Calculated properties

We ran r2SCAN+rVV10//rev-vdW-DF2 on CH₃C(N)NH_ads on cobalt (0001) (remark: the same calculation in rev-vdW-DF2 missed its lab check) and found that its reaction energy to form it from the gases CH₄, NH₃ and H₂ is 1.80 eV.
When an interstitial O2 molecule in amorphous In-Ga oxide (In:Ga = 1:5) (at a site beside a void where it rests at charge 0 as a triplet O2 molecule, with O bonded to no metal, and O bonded to no metal, Fermi level at the conduction band minimum, against O2 gas) is calculated with r²SCAN (remark: a learned potential made the glass; not checked against measurements, and a related check on crystals missed; without dispersion; one site in one model; includes a lasting rearrangement of the glass), the defect formation energy E^f[X^q] for q = -1 is 0.07 eV and the defect formation energy E^f[X^q] for q = -2 is -0.35 eV.
When Ru(CH₃C(CH)C(CH₂)CH₃)(CO)₃ adsorbed on the Ru(101̄5) surface is calculated with rev-vdW-DF2 (remark: this method missed its lab check), the E_f (vs. Ru(s), CH₄(g), H₂O(g), H₂(g)) is 6.29 eV.
We ran HSE on interstitial O₂ in amorphous In-Zn-O (In:Zn = 2:1) (site beside a cavity, triplet O₂ when q = 0, no metal–O bond at either end, n-type limit with E_F at the CBM, vs. O₂ gas) (remark: a learned potential made the glass; not checked against measurements, and a related check on crystals missed; without dispersion; one site in one model) and found that its defect formation energy E^f[X^q] for q = 0 is 1.22 eV, its defect formation energy E^f[X^q] for q = -1 is 0.46 eV and its defect formation energy E^f[X^q] for q = -2 is -0.06 eV.
When interstitial F in amorphous In-Ga-Zn oxide (In:Ga:Zn = 1:1:4) (at a site where it rests at charge -1 as a fluoride ion, with F bonded to Ga at 2.00 Å, Zn at 2.14 Å, Zn at 2.50 Å, Fermi level at the conduction band minimum, against ½F2) is calculated with HSE06 (relaxed in HSE06) (remark: a learned potential made the glass; not checked against measurements; one site in one model), the defect formation energy E^f[X^q] for q = -1 is -3.11 eV.
When an N vacancy near the interface, SiO₂ on Si₃N₄ (d = 1.1 Å from interface 1 into a-SiO₂, local coordination 3 × Si, E_F = E_V (a-Si₃N₄), μ ref. N₂ molecule) is calculated with HISS (remark: one site in one model; the defect moves or rebonds away from this site; probably a metastable form; not converged with the cell's size; not checked against measurements), the E^f (q = -1) is 6.51 eV.
We ran HSE06 (relaxed in HSE06) on substitutional F at the O site in a-InGaZnO with In:Ga:Zn = 10:1:1 (site: O, original coordination: 3 In (2.07, 2.10, 2.16 Å), Fermi level: CBM, reference states: ½F₂ and ½O₂) (remark: a learned potential made the glass; not checked against measurements; one site in one model; the ion has left its site, so it's more like an interstitial near a neutral vacancy) and found that its defect formation energy E^f[X^q] for q = -1 is 0.71 eV.
When CH3CO adsorbed on Rh(211) is calculated with r2SCAN+rVV10//rev-vdW-DF2 (remark: the same calculation in rev-vdW-DF2 missed its lab check; the slab's lower magnetic state isn't used), the reaction energy to form it from the gases CH₄, H₂O and H₂ is 1.35 eV.
When CH₃C(CH₂)(CH₃)N_ads on molybdenum (321) is calculated with rev-vdW-DF2 (remark: this method missed its lab check), the reaction energy to form it from the gases CH₄, NH₃ and H₂ is 0.89 eV.
When CF₂C(O)O_ads on copper (111) is calculated with RPBE//rev-vdW-DF2 (remark: the same calculation in rev-vdW-DF2 missed its lab check), the formation energy ΔE_f with respect to gaseous H₂O, CH₄, HF and H₂ is 6.48 eV.
When interstitial O₂ in amorphous Ga-Zn-O (Ga:Zn = 1:5) (at a site beside a void where it rests at charge 0 as a triplet O2 molecule, with O bonded to Zn at 2.29 Å, and O bonded to Zn at 2.44 Å, Fermi level at the conduction band minimum, against O2 gas) is calculated with HSE (remark: a learned potential made the glass; not checked against measurements, and a related check on crystals missed; without dispersion; one site in one model), the defect formation energy E^f[X^q] for q = 0 is 1.34 eV and the defect formation energy E^f[X^q] for q = -1 is 0.48 eV.
We ran RPBE//rev-vdW-DF2 on CN adsorbed on Ni/Si-terminated NiSi(010) (axes b < a < c) (remark: the same calculation in rev-vdW-DF2 missed its lab check) and found that its reaction energy to form it from the gases CH₄, NH₃ and H₂ is 2.62 eV.
We ran rev-vdW-DF2 on cyclic surface species [CCHCHCHCH] on the Si termination of NiSi₂(111) (remark: this method missed its lab check) and found that its energy of formation from CH₄(g) and H₂(g) is 5.55 eV.
We ran rev-vdW-DF2 on Si-terminated TiSi(210) (lattice constants b < c < a) with adsorbed CH₃CH₂CH (remark: this method missed its lab check) and found that its energy of formation from CH₄(g) and H₂(g) is 1.55 eV.
We ran RPBE//rev-vdW-DF2 on SiBr₂CH₃(ads) on Si-terminated MoSi₂(112), tetragonal phase (remark: the same calculation in rev-vdW-DF2 missed its lab check; some starts fell apart, so it may be short-lived) and found that its formation energy ΔE_f with respect to gaseous CH₄, SiH₄, HBr and H₂ is -1.65 eV.
When CH₃C(CH₂)N adsorbed on θ-CuAl₂(001) with Al termination is calculated with rev-vdW-DF2 (remark: this method missed its lab check), the reaction energy to form it from the gases CH₄, NH₃ and H₂ is 1.75 eV.